DFT results

AlN (P42/mnm), -2% biaxial strain in the (110) plane by r2SCAN meta-GGA → E_strain 13.40 meV per atom, average in-plane normal stress (+ tensile, − compressive) -9.915 GPa